Calculated properties

* Ba$_2$Mg$_2$PbGe in Imma, orthorhombic: rSCAN (remark: doubtful: it includes the strain energy of another functional's geometry) E$_{mix}$ (ref. BaMgPb and BaMgGe, both P4/nmm) 17.31 meV per atom